r²SCAN+rVV10 predicts that CaV₂F₁₂ (space group #2) has a shear modulus of 10.3 GPa, a Young's modulus of 25.9 GPa, a Poisson ratio of 0.26, a density of 3.10 g/cm³, a hydrostatic bulk modulus of 17.5 GPa and a universal anisotropy index of 1.9.

HSE06 predicts that Rb2LaDyS4 (space group P2/m) (remark: 4f levels left out) has a theoretical least direct gap of 3.29 eV.

r2SCAN predicts that Zr₂CuSb (space group #11) has an electrons per atom (filled shells, Zr 4d) of 3.2, a band centre from the Fermi level (filled shells, Zr 4d) of -1.76 eV, an electrons per atom (filled shells, Cu 3d) of 9.6, a band centre from the Fermi level (filled shells, Cu 3d) of -3.46 eV, an electrons per atom (filled shells, Sb 5s) of 1.5 and a band centre from the Fermi level (filled shells, Sb 5s) of -10.42 eV.

r²SCAN+SOC gives BaSrVF₆ (space group #163) an orbital moments (spins along c, V) of -0.026 μB and an orbital moments (spins along [1 −1 0], V) of -0.026 μB.

r2SCAN predicts that Tl₃MnCr₂S₆ (space group #12) has a volume of 21 Å³ per atom.

r2SCAN gives BaMn₂Bi₂ (space group #139) a Curie Weiss temperature of -1500 K and a fastest magnon speed of 27 km/s.

r2SCAN predicts that V₈CrAl₂ (space group #12) has a formation energy of -0.1 eV per atom.

r2SCAN predicts that Nb₆SbTe (space group #200) has a unscreened plasma energy of free electrons of 3.52 eV, a lowest plasmon of 20.57 eV, a sunlight absorbed by an opaque piece of 39 %, a daylight through a 10 nm film of 12 % and a mean interband ε2 from 800 to 2500 nm of 43.

r2SCAN gives TbCuGe (space group #186) an absorption of a small sphere in water (400 to 700 nm) of 20 μm²/μm³ and an absorption of a small sphere in water (700 to 1350 nm) of 3.3 μm²/μm³.

HSE06 gives LiAgIn₂S₄ (space group #121) a theoretical band gap of 2.1 eV.

r2SCAN gives TiMnRhIr (space group F-43m) an electrons per atom (filled shells, Ir 5d) of 8.1 and a band centre from the Fermi level (filled shells, Ir 5d) of -3.55 eV.

r²SCAN+U+rVV10 gives MgCrCl4 (space group C2/c) a net magnetic moment of 0.0 μB per atom.

r2SCAN gives SrAg₂O₃ (space group #59) a unscreened plasma energy of free electrons of 3.95 eV, a least unscreened plasma energy over polarisations of 0.35 eV, a lowest plasmon of 3.73 eV, an interband onset of 1.87 eV, a width of clear window above plasmon of 0.00 eV and a sunlight absorbed by an opaque piece of 57 %.

r2SCAN gives Pd₇ZnP₂ (space group #139) a states at the Fermi level of 0.36 per eV per atom.

r2SCAN predicts that RTP (RbTiO(PO₄)) has a nearest neighbours (P–O) of 1.53 Å, a nearest neighbours (Ti–O) of 1.76 Å and a nearest neighbours (Rb–O) of 2.77 Å.

r2SCAN gives MgZn2-type W₂Ni₃Si a bulk modulus of 288 GPa.

r²SCAN+U gives Mg₁₄CoVO₁₆ (space group #47) a nearest neighbours (Mg–O) of 2.07 Å, a nearest neighbours (Co–O) of 2.09 Å and a nearest neighbours (V–O) of 2.11 Å.

r2SCAN predicts that the 119Sn Mössbauer spectrum of LiPmPtSn (space group F-43m) has an isomer shift against CaSnO3 or SnO2 (Sn) of 1.59 mm/s and a quadrupole splitting (Sn) of 0.00 mm/s.

r2SCAN gives Ti₄NbCo (space group #12) a plasma frequency of 3.21 eV, a rms Fermi velocity of 2.41 ×10⁵ m/s, a resistivity times mean free path of 12.6 ×10⁻¹⁶ Ω m², a lowest plasma frequency of 2.65 eV, a highest plasma frequency of 3.74 eV and a resistivity times mean free path along best axis of 9.27 ×10⁻¹⁶ Ω m².

r2SCAN predicts that MgPtZn (space group #187) has a width of hyperbolic range of 0.39 eV and a mean interband ε2 from 800 to 2500 nm of 11.

r2SCAN gives SrNiPN (space group P4/nmm) a bulk modulus of 119 GPa.

r²SCAN+U predicts that SrV(BO3)2 (space group P-1) has a distance to the next valence band of its spin of 1.07 eV.

r2SCAN gives Sc₃Pd₂Zn₇ (space group #166) an interband ε2 (3 eV) of 12 and an interband ε2 (5 eV) of 7.1.

r²SCAN+SOC predicts that CsAgTe₂ (space group #12) has a valence spin splitting of 0.00 meV, a valence spin splitting coefficient α of 0.00 eV Å, a conduction spin splitting of 0.00 meV and a conduction spin splitting coefficient α of 0.00 eV Å.